Computed values

formula  space group  case  method  remark  result
NbN  P-6m2  dissolved Na, rich limits set by the pure elements or spontaneous vacancies, ignoring other compounds  DFT (r2SCAN)  not checked against measurements; a structure wasn't relaxed in its final electronic state  equilibrium activation energy of diffusion as an interstitial, from its most stable site (Nb-rich) 8.33 eV; equilibrium activation energy of diffusion as an interstitial, from its most stable site (N-rich) 10.98 eV
4H-silicon carbide  P6$_3$mc  Cl$_{C}$-Ti$_{Si}$ associate, 4H polytype, charge +2, spin 1/2, on the quasi-cubic site of C and the quasi-cubic site of Si, about Cs symmetry, nucleus: C with 4 Si at 1.86 to 1.89 Å, 4.02 Å from the atom with the most spin, mean of 2 alike  DD-PBE0 on HSE06 geometries  -  isotropic ¹³C hyperfine coupling a 15.1 MHz; axial ¹³C hyperfine coupling b (A∥ = a + 2b) 1.04 MHz; net spin on the atom (in its Voronoi cell) 0.011 electrons
(0001) surface of wurtzite (P63mc) GaN  -  with water at a chemical potential of -1.5 eV from a free molecule's energy at 0 K, lowest termination found, mean of both sides, with OH⁻ added on the polarization's positive face and H⁺ added on its negative one  r2SCAN+rVV10  this method missed its lab check  surface energy 1.35 J/m²
amorphous In-Ga-Zn-O (In:Ga:Zn = 1:3:6)  -  O atom (bonded to 2 In and 2 Zn; 3.31 Å from the defect) at an O vacancy (charge +2; the missing O was bonded to 2 Ga and 1 Zn; nearest metals Ga at 1.8 Å, Zn at 1.9 Å, Ga at 2.7 Å, In at 3.1 Å and Zn at 3.1 Å)  DFT (r2SCAN)  not checked against measurements; a learned potential made the glass; without the cell's charged background, about 0.2 eV higher per unit of positive charge; with the core hole its sign may differ  initial-state O 1s binding-energy shift (relative to its element's mean in the defect-free film) -0.50 eV; initial-state O 1s binding-energy shift (relative to the same atom without the defect) -0.14 eV
a-In-Zn-O (cation ratio In:Zn = 5:1)  -  O atom (neighbours Zn at 1.88 Å (which has 4 O), In at 2.02 Å (5 O), In at 2.08 Å (6 O); 3.49 Å from the defect) at an O vacancy (charge +2; the missing O was bonded to 4 In; nearest metals In at 2.3 Å, In at 2.7 Å, In at 2.7 Å, In at 2.9 Å and In at 3.5 Å), smeared by 1 eV, energy axis anchored to the peak position measured for ZnO  LAK with a full core hole on r2SCAN geometries  not checked against measurements; a learned potential made the glass; includes a lasting rearrangement of the glass  peak cross-section of the O K-edge absorption (1st of 5 peaks) 0.88 Mb; peak cross-section of the O K-edge absorption (2nd of 5 peaks) 0.60 Mb; peak cross-section of the O K-edge absorption (3rd of 5 peaks) 0.66 Mb; peak cross-section of the O K-edge absorption (4th of 5 peaks) 0.66 Mb; peak cross-section of the O K-edge absorption (5th of 5 peaks) 0.39 Mb
zinc-blende GaSb  F-43m  Te on Sb's site, charge +1  DFT (r2SCAN)  such values missed their lab check, which had only other elements; one k-point can split like atoms by about 0.3 eV  initial-state Ga 2p binding-energy shift from the perfect crystal (mean over 4 atoms 2.8 Å from the defect's centre) 0.52 eV; initial-state Sb 3d binding-energy shift from the perfect crystal (mean over 9 atoms 4.3 Å from the defect's centre) 0.22 eV; initial-state Sb 3d binding-energy shift from the perfect crystal (mean over 2 atoms 4.4 Å from the defect's centre) 0.22 eV
platinum  Fm$\bar{3}$m  step along [010] on the (100) surface, stepped (401) face without reconstruction, monolayer steps, 7.8 Å terrace width, 6-coordinate Pt atom counting bonds up to 3.32 Å  DFT-PBEsol  -  outward displacement from the bulk site (normal to the vicinal surface) -0.20 Å; mean change in its bond lengths from the bulk -3.6 %; centre of its occupied d states (relative to the Fermi level) -2.49 eV
diffusion of the interstitial O along the coincidence interface of C54 TiSi2(001) with bcc Ta(110)  -  matched at 6:15 surface cells, rotated by 10.7°, Ta strained by 1.6% and 0.2%, with a the shortest axis and c the longest  RPBE  the same calculation in r2SCAN missed its lab check; an idealized interface; the defect probably lies lower away from the interface  segregation energy from the same defect in bulk TiSi2 (negative if bound) -2.55 eV